Computed values

Task: estimate the DFT-r2SCAN result for kröhnkite-type Na2Cd(SO4)2·2H2O.
Answer: C44 14.5 GPa, C55 31.9 GPa, C66 18.1 GPa, C15 -8.0 GPa, C25 0.6 GPa and C35 -2.6 GPa

Task: estimate the DFT-r2SCAN result for TiPd2Pt3 in Cmmm, orthorhombic.
Answer: C11 306 GPa, C12 203 GPa, C13 183 GPa, C22 311 GPa, C23 190 GPa and C33 307 GPa

Task: estimate the r2SCAN+U result for Ba3FeSn2O9 in P-3m1, trigonal.
Answer: C11 276 GPa, C12 93.2 GPa, C13 81.9 GPa, C33 278 GPa, C44 71.5 GPa and C14 17.6 GPa

Task: estimate the DFT-r2SCAN result for SrMg8Pd4 in I4/mmm, tetragonal.
Answer: C11 122 GPa, C12 42.6 GPa, C13 29.4 GPa, C33 153 GPa, C44 14.1 GPa and C66 17.5 GPa